Calculated properties

With LAK on r2SCAN geometries, we obtain for an O atom (bonded to 2 In and 2 Zn; 2.54 Å from the defect) at interstitial H (charge +1; as a hydroxyl; nearest metals Zn at 2.5 Å, Zn at 2.5 Å, In at 2.6 Å, Zn at 2.7 Å and Ga at 3.1 Å) in amorphous InGaZnO4 (remark: such values missed their lab check; a learned potential made the glass; includes a lasting rearrangement of the glass) an electric quadrupole coupling constant C_Q of the O-17 nucleus of 1.85 MHz.